Relaxed structures from a DFT study of these cases:
- an O vacancy with added NH near the interface of amorphous HfO2 on amorphous Al2O3
- an O vacancy near the interface of amorphous HfO2 on amorphous Al2O3

They can include metastable forms and reference structures, such as a clean host or a free molecule. Learned potentials proposed many of the starting structures, and made any amorphous part.

A periodic cell (Al52HHf40NO157, charge +4), relaxed in r2SCAN:
251
Lattice="11 0 0 0 11 0 0 0 23.3476" pbc="T T T"
Al 3.325 7.132 0.027
O 0.764 4.47 0.147
Hf 0.085 6.509 0.225
Hf 1.206 9.431 0.348
Hf 4.706 2.251 0.437
O 9.681 3.068 0.515
O 2.45 0.099 0.611
O 3.781 5.425 0.552
O 7.124 7.219 0.644
Hf 8.19 1.816 0.8
Hf 4.525 9.976 1.017
Hf 8.114 8.89 1.067
O 1.804 7.555 1.198
O 10.123 8.213 1.158
O 4.421 7.803 1.366
O 8.605 10.943 1.478
O 7.523 4.951 1.565
O 0.957 1.858 1.675
Hf 5.43 5.774 1.773
O 6.345 9.767 1.781
O 5.11 3.719 1.939
O 4.459 1.097 2.033
O 10.243 5.647 2.049
Hf 0.069 3.695 2.094
O 0.986 9.742 2.41
O 7.146 1.758 2.691
Hf 2.33 0.638 2.753
O 3.555 9.886 2.849
O 1.736 4.308 2.868
Hf 2.976 7.949 3.07
Hf 10.762 8.155 3.14
O 8.469 8.969 3.158
Hf 8.476 5.245 3.297
Hf 7.41 10.835 3.291
O 4.05 6.287 3.421
O 9.557 3.462 3.527
O 6.657 6.463 3.467
Hf 5.26 2.57 3.635
O 1.325 7.006 3.63
O 3.418 1.793 4.101
O 9.466 6.924 4.228
O 7.071 3.984 4.313
O 1.196 0.81 4.409
Hf 2.522 5.108 4.421
O 8.927 0.478 4.504
O 4.442 4.162 4.522
Hf 7.48 7.94 4.715
O 6.373 9.751 4.721
Hf 8.366 2.455 4.968
O 10.817 9.041 4.963
O 6.4 1.602 5.211
Hf 5.702 5.563 5.346
O 3.131 8.232 5.276
Hf 10.727 0.018 5.432
O 1.769 3.539 5.501
O 7.769 6.04 5.708
O 5.728 7.574 5.795
O 1.251 6.085 5.911
Hf 2.549 1.648 6.002
Hf 4.68 9.342 5.991
O 4.106 0.263 6.106
O 10.258 1.997 6.133
Hf 10.331 7.204 6.196
O 10.035 5.146 6.267
O 8.583 8.565 6.287
O 3.834 5.642 6.5
O 1.4 0.044 6.811
O 4.206 2.78 6.777
O 8.149 3.143 6.851
Hf 0.716 4.257 7.041
Hf 2.585 7.169 7.087
Hf 5.614 1.331 7.182
O 6.219 4.989 7.27
Hf 8.269 5.049 7.408
O 0.756 8.191 7.383
O 9.889 10.622 7.412
O 7.686 0.838 7.603
Hf 7.898 9.862 7.617
O 5.851 10.124 7.624
O 1.686 2.552 7.866
O 3.631 8.782 7.862
Hf 9.45 1.761 8.009
Hf 4.582 4.258 8.104
O 9.336 6.811 8.094
O 1.748 5.511 8.327
O 10.124 3.818 8.408
Hf 0.698 10.031 8.359
O 3.979 0.974 8.744
O 5.912 2.732 8.749
O 4.21 6.013 9.347
O 0.023 0.859 9.363
O 8.449 9.385 9.432
Hf 4.307 10.083 9.384
Hf 2.205 1.758 9.672
O 7.901 5.028 9.65
O 2.16 10.489 9.725
O 3.552 3.535 9.795
Hf 9.558 7.59 9.912
O 8.903 2.163 9.967
O 5.8 8.589 9.994
O 0.148 8.719 9.965
Hf 2.397 5.263 10.207
O 5.924 0.159 10.335
O 1.028 3.742 10.444
Hf 9.669 3.992 10.352
O 2.328 7.257 10.617
Hf 5.429 2.111 10.653
O 10.32 5.97 10.924
Hf 4.482 7.359 10.856
N 7.433 4.655 10.985
O 6.063 4.286 11.069
Hf 7.218 9.737 11.081
O 3.702 9.235 11.217
Hf 10.179 0.933 11.315
O 3.649 1.52 11.3
H 7.415 5.582 11.408
O 8.344 7.868 11.477
Hf 1.595 9.041 11.483
O 1.222 1.49 11.668
O 8.256 0.337 11.766
O 10.187 2.966 12.038
O 3.581 5.654 12.118
O 10.926 10.167 12.085
Al 0.955 3.28 12.188
O 5.988 6.738 12.172
O 6.324 2.021 12.573
Al 10.678 6.22 12.667
Al 2.697 1.218 12.786
Al 5.278 5.239 12.763
O 0.943 7.499 12.868
O 0.9 4.952 12.958
Al 7.464 7.398 12.986
O 6.912 9.17 13.006
O 2.082 10.383 13.212
Al 8.019 1.368 13.275
O 8.967 6.032 13.331
O 2.268 2.948 13.375
Al 2.446 6.553 13.478
O 9.834 0.864 13.58
O 4.145 0.628 13.718
O 6.557 4.505 13.827
O 3.481 8.036 13.858
Al 0.271 10.692 13.86
Al 5.556 1.545 14.118
O 8.597 2.847 14.193
Al 8.28 4.559 14.177
Al 3.55 9.943 14.262
O 4.58 5.687 14.423
O 6.972 0.515 14.51
Al 1.605 4.057 14.719
O 6.812 7.262 14.724
Al 6.798 9.758 14.673
O 0.877 1.184 14.856
Al 10.213 2.15 14.862
Al 4.867 7.465 14.94
O 2.087 5.783 15.062
O 10.838 3.869 15.208
O 5.127 9.382 15.158
O 10.744 9.655 15.183
Al 5.506 4.478 15.304
O 5.258 2.708 15.465
O 8.158 9.214 15.665
O 8.406 5.17 15.85
O 3.036 10.7 15.804
O 2.4 3.122 16.011
Al 8.169 7.384 15.968
Al 2.179 1.268 16.06
O 9.957 7.081 16.118
O 9.624 1.241 16.268
Al 10.264 5.195 16.424
Al 9.306 10.427 16.377
Al 0.06 8.455 16.47
O 4.272 7.209 16.598
Al 2.36 6.25 16.809
O 5.896 4.879 16.973
O 1.627 7.905 17.129
Al 4.262 10.266 17.082
Al 5.551 2.277 17.246
O 0.758 5.495 17.306
O 7.267 2.831 17.405
Al 7.678 4.656 17.429
O 5.369 0.593 17.457
O 7.339 7.116 17.509
Al 8.562 1.664 17.591
O 10.361 9.682 17.614
O 8.043 10.992 17.638
O 2.555 1.477 17.754
Al 2.582 3.32 17.798
Al 5.567 7.523 17.784
O 9.604 4.383 17.931
O 3.217 5.108 17.905
O 5.486 9.238 17.937
O 2.922 10.026 18.257
O 4.443 3.095 18.442
Al 4.912 4.91 18.519
Al 6.773 10.285 18.627
Al 2.08 8.604 18.71
O 1.18 3.492 18.911
Al 0.211 5.006 18.996
O 9.175 2.054 19.165
O 7.652 5.118 19.151
O 5.301 6.538 19.188
Al 10.685 10.35 19.234
Al 2.669 0.47 19.301
Al 7.989 6.994 19.305
O 0.842 0.618 19.542
O 9.706 6.921 19.512
O 7.568 8.874 19.474
Al 8.853 3.832 19.641
O 0.665 8.968 19.693
O 1.123 6.239 19.944
O 3.061 7.89 19.959
O 6.695 0.425 20.097
Al 0.976 2.287 20.198
O 2.734 1.971 20.309
O 5.365 4.4 20.303
Al 3.975 3.17 20.436
O 9.447 10.751 20.395
Al 8.275 1.248 20.539
O 10.33 4.212 20.542
Al -0.001 7.533 20.465
O 3.782 10.627 20.564
Al 2.692 6.283 20.788
O 7.875 3.026 20.91
Al 5.729 6.081 21.003
O 7.261 6.994 21.037
O 2.987 4.505 21.14
Al 7.246 8.748 21.196
Al 3.982 8.869 21.158
Al 5.295 0.278 21.278
O 5.073 2.22 21.468
O 5.661 9.369 21.572
Al 6.401 3.469 21.665
O 4.329 6.949 21.74
O 0.477 2.37 21.92
Al 9.58 10.604 22.136
O 0.111 8.061 22.183
O 8.506 0.982 22.325
Al 10.402 3.836 22.338
O 6.388 5.083 22.444
O 1.952 6.311 22.443
O 8.421 9.279 22.433
O 9.476 5.522 22.717
O 3.123 8.944 22.805
Al 2.525 4.524 22.918
O 0.123 10.921 22.901
O 5.178 0.358 23.065
Al 1.351 1.49 23.282
O 6.641 2.697 23.323
O 2.828 2.753 23.254
Al 7.807 5.724 23.294

A periodic cell (Al52HHf40NO157, charge +2), relaxed in r2SCAN:
251
Lattice="11 0 0 0 11 0 0 0 23.3476" pbc="T T T"
Al 3.302 7.158 0.057
O 0.748 4.505 0.158
Hf 0.051 6.548 0.265
Hf 1.195 9.497 0.328
Hf 4.693 2.26 0.432
O 2.429 0.16 0.54
O 9.663 3.086 0.518
O 3.752 5.45 0.557
O 7.089 7.24 0.632
Hf 8.17 1.834 0.778
Hf 4.508 9.978 1.017
O 10.025 8.216 1.148
Hf 8.048 8.931 1.051
O 1.715 7.616 1.246
O 4.409 7.817 1.371
O 8.59 10.971 1.446
O 7.491 4.978 1.592
O 0.975 1.925 1.668
Hf 5.398 5.806 1.81
O 6.318 9.805 1.811
O 5.076 3.729 1.935
O 4.421 1.104 2.014
O 10.196 5.625 2.021
Hf 0.062 3.744 2.132
O 0.847 9.938 2.326
O 7.083 1.759 2.608
Hf 2.332 0.703 2.736
O 3.419 9.9 2.73
O 1.672 4.401 2.99
Hf 10.663 8.42 3.113
Hf 2.916 7.967 3.159
O 8.481 9.063 3.15
Hf 8.485 5.295 3.33
Hf 7.414 10.893 3.34
O 3.956 6.264 3.376
O 9.558 3.493 3.544
O 6.608 6.485 3.465
Hf 5.303 2.577 3.624
O 1.15 7.254 3.801
O 3.479 1.801 4.119
O 9.484 7.018 4.154
O 7.085 3.97 4.303
O 1.265 0.843 4.431
O 8.985 0.569 4.484
Hf 2.651 5.031 4.537
O 4.532 4.177 4.552
Hf 7.532 7.972 4.713
O 6.342 9.755 4.672
Hf 8.397 2.514 5.026
O 10.787 9.184 4.997
O 3.272 8.368 5.115
O 6.466 1.574 5.162
Hf 5.815 5.564 5.407
Hf 10.774 0.131 5.484
O 1.865 3.481 5.563
O 7.862 6.02 5.563
O 5.825 7.561 5.862
O 1.524 6.04 6.037
Hf 10.773 7.202 5.983
Hf 4.734 9.297 6.027
O 4.194 0.251 6.141
Hf 2.643 1.604 6.054
O 10.232 5.124 6.099
O 10.369 2.086 6.19
O 8.531 8.684 6.228
O 3.973 5.62 6.557
O 1.446 0.053 6.835
O 4.331 2.784 6.809
O 8.24 3.238 6.863
Hf 0.748 4.168 7.088
Hf 5.699 1.3 7.207
O 6.41 5.031 7.303
Hf 8.523 5.199 7.331
O 1.09 8.22 7.301
O 9.954 10.653 7.444
O 7.775 0.887 7.471
Hf 2.763 6.972 7.519
Hf 7.972 9.894 7.609
O 5.932 10.173 7.686
O 9.746 6.997 7.755
O 1.785 2.513 7.898
O 3.795 8.718 7.906
Hf 9.494 1.818 8.047
Hf 4.799 4.226 8.135
O 1.725 5.397 8.434
Hf 0.715 9.948 8.351
O 10.139 3.841 8.48
O 4.046 0.977 8.777
O 6.058 2.692 8.797
O 4.205 6.051 9.214
O 8.316 5.629 9.335
O 0.057 0.903 9.381
O 8.475 9.272 9.39
Hf 4.364 10.089 9.422
Hf 2.215 1.717 9.713
O 2.17 10.445 9.704
O 3.792 3.552 9.827
Hf 9.487 7.348 9.776
O 8.792 2.133 9.936
O 0.127 8.616 9.891
O 5.824 8.574 10.012
Hf 2.512 5.154 10.272
O 5.946 0.124 10.395
Hf 9.22 4.056 10.39
O 2.371 7.246 10.406
O 1.368 3.558 10.501
Hf 5.432 2.118 10.697
Hf 4.497 7.367 10.836
O 10.381 5.851 10.922
Hf 7.298 9.682 11.053
O 3.689 9.188 11.237
Hf 10.181 0.945 11.283
O 3.632 1.488 11.315
H 7.448 5.374 11.313
O 5.972 4.163 11.377
O 8.356 7.804 11.418
Hf 1.544 8.966 11.409
N 7.429 4.394 11.609
O 1.187 1.408 11.749
O 8.285 0.302 11.755
O 10.191 2.995 11.893
O 10.916 10.122 12.046
O 3.546 5.692 12.107
Al 0.944 3.228 12.178
O 5.928 6.729 12.204
O 6.333 1.917 12.616
Al 10.69 6.154 12.641
Al 2.686 1.177 12.807
Al 5.258 5.196 12.791
O 1.009 7.411 12.793
Al 7.48 7.342 12.922
O 0.858 4.858 13.007
O 6.977 9.131 12.986
O 2.069 10.346 13.226
Al 8.01 1.324 13.264
O 8.973 6.058 13.348
O 2.267 2.907 13.395
Al 2.503 6.544 13.53
O 9.85 0.864 13.552
O 4.143 0.593 13.728
Al 0.272 10.67 13.822
O 3.467 8.043 13.902
O 6.402 4.446 13.998
Al 8.148 4.52 14.008
O 8.589 2.828 14.146
Al 5.559 1.494 14.159
Al 3.538 9.922 14.268
O 4.441 5.675 14.418
O 6.992 0.467 14.548
Al 6.808 9.7 14.648
Al 1.558 4.041 14.694
O 6.77 7.232 14.69
O 0.86 1.158 14.875
Al 10.19 2.134 14.851
Al 4.868 7.458 14.933
O 2 5.784 15.081
O 5.135 9.369 15.147
O 10.825 3.817 15.247
O 10.72 9.635 15.154
Al 5.31 4.428 15.36
O 5.164 2.628 15.528
O 8.146 9.153 15.666
O 8.366 5.15 15.782
O 3.043 10.705 15.819
Al 8.146 7.297 15.913
O 2.385 3.14 16.014
Al 2.171 1.275 16.052
O 9.936 7.054 16.111
O 9.582 1.219 16.244
Al 10.212 5.161 16.389
Al 0.018 8.442 16.448
Al 9.263 10.405 16.352
O 4.256 7.195 16.585
Al 2.282 6.235 16.817
O 5.817 4.853 16.987
O 1.586 7.902 17.133
Al 4.226 10.258 17.11
Al 5.505 2.256 17.295
O 0.691 5.492 17.321
O 7.221 2.818 17.407
Al 7.623 4.658 17.374
O 7.307 7.078 17.475
O 5.339 0.57 17.559
Al 8.527 1.655 17.564
O 10.332 9.682 17.593
O 7.999 10.984 17.612
O 2.515 1.483 17.758
Al 2.527 3.327 17.804
Al 5.544 7.504 17.763
O 9.542 4.367 17.906
O 3.167 5.111 17.912
O 5.441 9.215 17.936
O 2.87 10.029 18.269
O 4.389 3.096 18.473
Al 4.863 4.914 18.538
Al 6.716 10.297 18.599
Al 2.029 8.604 18.712
O 1.123 3.504 18.917
Al 0.141 5.025 19.004
O 9.152 2.036 19.139
O 7.597 5.113 19.115
O 5.258 6.547 19.183
Al 10.64 10.351 19.216
Al 2.624 0.479 19.308
Al 7.956 6.982 19.273
O 7.542 8.877 19.428
O 0.795 0.621 19.543
O 9.677 6.893 19.498
Al 8.795 3.821 19.601
O 0.608 8.964 19.686
O 1.077 6.239 19.969
O 3.009 7.902 19.968
O 6.663 0.412 20.093
Al 0.919 2.296 20.196
O 2.678 1.98 20.318
O 5.305 4.42 20.318
O 9.403 10.74 20.378
Al 8.236 1.245 20.512
Al 3.917 3.182 20.452
O 10.256 4.21 20.535
Al 10.947 7.534 20.476
O 3.741 10.637 20.568
O 7.793 3.008 20.838
Al 2.648 6.304 20.809
Al 5.703 6.1 21.003
O 7.231 7.014 20.997
O 2.934 4.527 21.147
Al 7.218 8.766 21.153
Al 3.95 8.872 21.158
Al 5.263 0.284 21.273
O 5.031 2.225 21.456
O 5.63 9.372 21.541
Al 6.362 3.484 21.646
O 4.3 6.964 21.739
O 0.453 2.412 21.921
Al 9.541 10.617 22.124
O 0.062 8.082 22.184
O 8.489 1.014 22.293
Al 10.374 3.874 22.352
O 6.396 5.1 22.418
O 8.362 9.308 22.415
O 1.927 6.359 22.47
O 9.449 5.546 22.718
O 3.105 8.955 22.812
Al 2.5 4.561 22.932
O 0.089 10.947 22.862
O 5.18 0.363 23.057
O 2.823 2.794 23.245
Al 1.345 1.546 23.272
O 6.617 2.721 23.295
Al 7.785 5.728 23.328

A periodic cell (Al52HHf40NO157, charge +2), relaxed in r2SCAN:
251
Lattice="11 0 0 0 11 0 0 0 23.3476" pbc="T T T"
Al 3.308 7.157 0.043
O 0.759 4.514 0.155
Hf 0.069 6.56 0.214
Hf 1.178 9.49 0.389
Hf 4.698 2.306 0.459
O 9.678 3.101 0.535
O 2.418 0.16 0.564
O 3.763 5.449 0.552
O 7.12 7.261 0.641
Hf 8.184 1.848 0.826
Hf 4.536 9.987 0.965
Hf 8.116 8.933 1.107
O 1.73 7.581 1.235
O 10.106 8.239 1.157
O 4.436 7.804 1.345
O 8.582 10.966 1.46
O 7.534 4.989 1.587
O 0.969 1.923 1.679
Hf 5.428 5.815 1.794
O 6.32 9.793 1.818
O 4.458 1.143 2.027
O 5.107 3.759 1.956
Hf 0.11 3.768 2.13
O 10.294 5.737 2.074
O 0.919 9.783 2.414
Hf 2.334 0.678 2.737
O 7.141 1.775 2.677
O 3.486 9.921 2.666
O 1.721 4.352 2.998
Hf 3.028 7.975 3.102
Hf 10.83 8.064 3.124
O 8.453 8.993 3.172
Hf 8.464 5.264 3.351
O 4.09 6.289 3.432
Hf 7.356 10.85 3.353
O 9.571 3.492 3.516
O 6.669 6.51 3.458
Hf 5.258 2.598 3.659
O 1.397 6.973 3.749
O 3.415 1.805 4.089
O 9.506 6.926 4.234
O 7.068 3.969 4.282
O 8.972 0.46 4.428
O 1.225 0.781 4.409
O 4.438 4.185 4.564
Hf 2.544 5.174 4.568
Hf 7.547 7.957 4.748
Hf 8.396 2.422 4.927
O 6.469 9.757 4.854
O 3.265 8.479 5.003
O 10.877 8.966 4.962
O 6.437 1.547 5.129
Hf 5.72 5.602 5.314
Hf 10.749 10.948 5.391
O 1.828 3.531 5.556
O 7.811 5.992 5.622
O 5.825 7.573 5.865
O 4.158 0.19 6.019
Hf 2.578 1.548 6.007
O 10.281 1.931 6.074
Hf 4.658 9.247 6.107
O 10.111 5.106 6.24
O 1.349 6.07 6.198
Hf 10.447 7.147 6.22
O 8.659 8.515 6.317
O 3.884 5.766 6.523
O 4.217 2.687 6.679
O 8.208 3.103 6.799
O 1.416 10.903 6.77
Hf 0.772 4.157 7.117
O 6.245 4.85 7.131
Hf 5.618 1.253 7.172
Hf 8.299 5.003 7.343
O 9.908 10.576 7.381
O 7.728 0.801 7.462
O 0.815 8.11 7.514
Hf 7.889 9.833 7.582
Hf 2.559 6.96 7.742
O 5.863 10.147 7.73
O 1.594 2.369 7.804
Hf 4.541 4.219 7.938
O 3.704 8.683 7.937
Hf 9.483 1.71 7.954
O 9.379 6.761 8.065
Hf 0.683 9.985 8.344
O 10.115 3.771 8.434
O 2.157 5.019 8.392
O 3.83 0.819 8.533
O 5.908 2.629 8.696
O 0.021 0.797 9.348
O 4.564 5.747 9.429
O 8.425 9.375 9.411
O 3.659 3.25 9.543
O 7.824 5.074 9.468
Hf 4.306 10.153 9.497
Hf 2.191 1.695 9.643
O 2.103 10.404 9.767
O 8.875 2.024 9.891
O 2.486 7.053 9.924
Hf 9.477 7.523 9.909
O 0.083 8.649 10.001
O 5.806 8.637 10.003
Hf 9.378 3.948 10.322
O 5.867 0.211 10.409
O 1.334 3.635 10.521
Hf 2.853 4.928 10.457
N 7.282 4.254 10.617
Hf 5.407 2.385 10.685
Hf 4.533 7.333 10.722
O 10.197 5.872 10.904
Hf 7.194 9.797 11.07
O 3.638 1.354 11.179
H 7.011 5.008 11.246
Hf 10.161 0.923 11.262
O 3.588 9.073 11.252
Hf 1.498 9.069 11.448
O 8.287 7.886 11.472
O 1.175 1.43 11.682
O 4.528 4.002 11.723
O 8.272 0.323 11.804
O 10.141 2.944 11.92
O 5.924 6.609 12.115
O 10.908 10.16 12.117
Al 0.895 3.225 12.179
O 3.363 6.133 12.201
O 6.411 2.111 12.57
Al 10.608 6.138 12.614
Al 2.72 1.227 12.707
O 0.908 7.452 12.72
Al 5.017 5.254 12.843
Al 7.362 7.348 12.919
O 0.729 4.84 13.027
O 6.792 9.152 12.975
O 2.066 10.444 13.229
Al 8.031 1.422 13.257
O 8.895 6.043 13.326
O 2.205 2.912 13.382
O 9.841 0.93 13.582
Al 2.391 6.784 13.576
O 4.178 0.679 13.667
O 6.455 4.569 13.869
Al 0.268 10.765 13.876
Al 5.573 1.629 14.073
O 3.387 8.191 14.073
O 8.59 2.915 14.184
Al 8.178 4.606 14.182
Al 3.537 10.047 14.288
O 6.967 0.555 14.484
O 4.459 5.753 14.507
Al 6.773 9.797 14.627
Al 1.524 4.115 14.669
O 6.737 7.296 14.716
O 0.816 1.228 14.943
Al 10.181 2.196 14.895
Al 4.827 7.547 15.012
O 1.956 5.88 15.06
O 5.127 9.48 15.241
O 10.723 9.692 15.178
O 10.802 3.887 15.3
Al 5.43 4.523 15.33
O 5.225 2.739 15.479
O 8.126 9.247 15.635
O 3.061 10.844 15.807
O 8.354 5.224 15.861
Al 8.12 7.412 15.944
O 2.378 3.235 15.999
Al 2.17 1.379 16.053
O 9.913 7.124 16.123
O 9.542 1.275 16.265
Al 10.22 5.234 16.438
Al 9.255 10.464 16.366
Al 0.011 8.502 16.472
O 4.248 7.282 16.662
Al 2.282 6.299 16.818
O 5.854 4.925 16.992
O 1.584 7.964 17.131
Al 4.279 10.321 17.059
Al 5.508 2.33 17.259
O 0.699 5.561 17.344
O 7.225 2.878 17.427
Al 7.636 4.701 17.439
O 5.345 0.654 17.524
O 7.311 7.178 17.514
O 7.999 0.018 17.647
Al 8.507 1.693 17.602
O 10.313 9.731 17.613
O 2.518 1.569 17.753
Al 2.534 3.404 17.796
Al 5.55 7.588 17.823
O 9.557 4.423 17.945
O 3.174 5.181 17.913
O 5.458 9.296 17.989
O 2.907 10.09 18.228
O 4.401 3.165 18.451
Al 4.87 4.973 18.532
Al 2.07 8.67 18.697
Al 6.746 10.331 18.66
O 1.144 3.556 18.929
Al 0.159 5.067 19.027
O 9.147 2.085 19.165
O 7.621 5.171 19.16
O 5.278 6.589 19.212
Al 10.658 10.403 19.229
Al 2.655 0.529 19.278
Al 7.97 7.042 19.314
O 0.823 0.667 19.528
O 9.692 6.954 19.509
O 7.546 8.917 19.501
Al 8.819 3.87 19.642
O 0.644 9.02 19.674
O 1.097 6.286 19.967
O 3.033 7.944 19.957
O 6.68 0.461 20.123
Al 0.958 2.332 20.199
O 2.714 2.014 20.308
O 5.339 4.45 20.314
Al 3.951 3.218 20.437
O 9.432 10.79 20.405
Al 10.98 7.592 20.462
Al 8.259 1.288 20.553
O 10.287 4.254 20.557
O 3.761 10.668 20.558
Al 2.672 6.334 20.794
O 7.836 3.061 20.895
Al 5.714 6.119 21.02
O 7.243 7.034 21.042
O 2.957 4.552 21.132
Al 7.218 8.784 21.227
Al 3.951 8.911 21.167
Al 5.266 0.334 21.283
O 5.053 2.266 21.458
O 5.626 9.403 21.601
Al 6.38 3.507 21.678
O 4.304 6.984 21.736
O 0.461 2.415 21.919
O 0.08 8.108 22.172
Al 9.548 10.641 22.154
O 8.496 1.035 22.326
Al 10.38 3.872 22.365
O 8.393 9.32 22.447
O 6.382 5.122 22.453
O 1.939 6.362 22.45
O 9.457 5.548 22.732
O 3.097 8.963 22.818
Al 2.512 4.565 22.918
O 0.089 10.959 22.912
O 5.176 0.419 23.059
O 2.821 2.8 23.245
Al 1.337 1.541 23.284
O 6.634 2.733 23.324
Al 7.797 5.757 23.326
